Task: estimate the RPBE result for 5-atom Nb nucleus on an Ag(111) substrate (lowest total energy among the structures sampled, no cluster-surface reaction) (remark: the same calculation in r2SCAN+rVV10 missed its lab check).
Answer: cluster binding energy per atom vs. separated adatoms on the surface (positive = bound) 2.39 eV, E_detach (one atom to an isolated adatom) 2.89 eV, E_form per atom (vs. bulk metal) 1.85 eV, Eb = (E_slab + n E_atom − E_cluster/slab)/n 4.54 eV and energy to split into supported clusters of 3 and 2 atoms 2.78 eV

Task: estimate the LDA result for lanthanum and molybdenum co-doped tetragonal-phase Hf0.5Zr0.5O2 (P42/nmc), at 12.5% and 6.25% of cation sites, respectively (no applied stress, one SQS realization with cell contents Hf13Zr13La4Mo2O64) (remark: not checked against measurements; the tetragonal cell is distorted, and is tetragonal only on average).
Answer: mean electronic dielectric constant 5.53

Task: estimate the HSE06 result for aluminum-site potassium in luzonite AlAs4Ga3 in #215 (ordered alloy) (remark: a charge may not be stable).
Answer: PL FWHM (300 K, electron capture, initial charge -1) 0.27 eV

Task: estimate the DD-PBE0 on HSE06 geometries result for a phosphorus–vacancy defect pair (P_Si–V_Zr) in zircon-type O4SiZr (charge 0, spin 1/2, about C1 symmetry, nucleus: Si with 4 O at 1.60 to 1.70 Å, 1.7 Å from the atom with the most spin) (remark: this charge is never the stable one).
Answer: integrated spin magnetization in the atom's Voronoi volume -0.004 electrons